DFT results

* SrCoGe2O6 (C2/c): r2SCAN+U shifted to the HSE06 gap principal refractive index at 589 nm (axis inclined 10° to c) 1.84, n<sub>b</sub>(589 nm) 1.87, index of refraction at 589 nm along a principal axis tilted 26° from a 1.89
* BiK<sub>2</sub>F<sub>8</sub> (C2/m): r2SCAN shifted to the HSE06 gap n<sub>b</sub>(589 nm) 1.42, principal refractive index at 589 nm (axis inclined 47° to c) 1.44, index of refraction at 589 nm along a principal axis tilted 32° from a 1.59
* calcium tantalum oxynitride (CaTaO<sub>2</sub>N) (P2<sub>1</sub>/c): r2SCAN shifted to the HSE06 gap refractive index along c* at a wavelength of 589 nm 2.38, n (E ∥ a, λ = 589 nm) 2.81, n<sub>b</sub>(589 nm) 2.88
* HfInCuSe<sub>3</sub> (Cmcm): r2SCAN shifted to the HSE06 gap n (E ∥ a, λ = 589 nm) 3.81, n<sub>b</sub>(589 nm) 3.63, index of refraction for c-polarized light (589 nm) 4.25